{"compound": "Na2ZnNiO4", "space_group": "C2/c", "method": "r2SCAN meta-GGA", "ΔE_f [eV/atom]": -1.46}
{"compound": "CaNb3O6", "space_group": "Immm", "method": "r2SCAN meta-GGA", "ΔE_f [eV/atom]": -2.88}
{"compound": "GaAl6Sb7", "space_group": "P63, no. 173", "method": "r²SCAN+rVV10", "ΔE_f [eV/atom]": -0.22}
{"compound": "CsTbMo2O8", "space_group": "Pccm, no. 49", "method": "HSE06 hybrid DFT", "remark": "4f levels left out", "calculated min. direct gap [eV]": 4.99}
{"compound": "K2BaO2", "space_group": "P-3m1", "method": "r2SCAN meta-GGA", "shear modulus μ [GPa]": 19, "elastic modulus [GPa]": 49}
{"compound": "AgGa6Br6Cl5", "space_group": "P1, no. 1", "method": "r2SCAN meta-GGA", "hole effective mass in the heaviest direction [mₑ]": 3.52, "splitting between the top two valence bands at the VBM [eV]": 0.87, "minimum VB1–VB2 splitting over states near the VBM [eV]": 0.72, "energy separation between the VBM and the opposite-spin valence band edge [eV]": 0.00}
{"compound": "Sc2HfTaOs4(10-11)", "space_group": "R-3m, no. 166", "method": "r2SCAN meta-GGA", "specific surface energy [J/m²]": 3.07}
{"compound": "Ag2As2O7", "space_group": "Fd-3m, no. 227", "method": "r2SCAN meta-GGA", "mass density [g cm⁻³]": 6.90, "energy above the lowest-energy combination of other phases [meV per atom]": 92, "cohesion energy [eV/atom]": 3.67, "density of states at the Fermi level [per eV per atom]": 0.04}
{"compound": "Ni4GeSi3", "space_group": "P21/m", "system": "neutral Ni vacancy", "method": "r2SCAN meta-GGA", "vacancy-induced Δμ_tot [μ_B]": 0.00}
{"compound": "La3Fe2Sb6", "space_group": "P21/m, no. 11", "method": "r2SCAN meta-GGA", "shear modulus μ [GPa]": 34, "elastic modulus [GPa]": 87}
{"compound": "Tm3Bi13O24", "space_group": "P1", "method": "HSE06 hybrid DFT", "remark": "4f levels left out", "calculated electronic band gap [eV]": 3.39}
{"compound": "Y2Ga2Sb", "space_group": "R-3m, no. 166", "method": "r2SCAN meta-GGA", "mass density [g cm⁻³]": 5.98, "energy above the lowest-energy combination of other phases [meV per atom]": 47, "cohesion energy [eV/atom]": 4.27, "density of states at the Fermi level [per eV per atom]": 0.35}